DFT-PBEsol gives monoclinic Be4NaAs2P (C2/m, monoclinic) (remark: doubtful: it relaxed to a cell whose proportions differ from the given one's by over 8%) a formation energy of -0.2 eV per atom.